[r²SCAN+U] iron sesquioxide (Fe2O3) [Pbca]: maximum local magnetic moment = 3.91 Bohr magnetons, magnetisation μ0M = 0.00 T, energy change from FM to the most stable non-FM ordering = -233 meV per magnetic atom [lab value: Fe2O3 (α, corundum, R-3c): ordered moment = 5 μB (for Fe); Fe2O3 (γ (maghemite)): saturation magnetisation = 0.52 T (saturation)]
[PBEsol] orthorhombic Ni4B3(311) surface, spin-unpolarized: work function φ = 5.09 eV